Simulation summary

With r²SCAN, we obtain for BaSrAu2P2 (P-3m1) a volume per atom of 24.4 Å^3/atom.
With LDA, we obtain for TaGa (Cmmm) a volume per atom of 15.7 Å^3/atom.
With HSE12s+SOC, we obtain for ZrWSn2S8 (C2/m) a volume per atom of 23.2 Å^3/atom.
With GGA-PBEsol, we obtain for KInS3 (Cmc21) a volume per atom of 24.9 Å^3/atom.
Calculations on NaMoCl6 (R-3) with PET-OMat-S (machine-learned potential) yield a volume per atom of 27.5 Å^3/atom.
Calculations on Sr2PbS3 (P-3m1) with r²SCAN+SOC yield a volume per atom of 27.4 Å^3/atom.
Calculations on CsKNa2C4 (Pmm2) with PET-OMat-S (machine-learned potential) yield a volume per atom of 22.5 Å^3/atom.
Calculations on HfIn2Al (I-4m2) with r²SCAN+SOC yield a volume per atom of 20.4 Å^3/atom.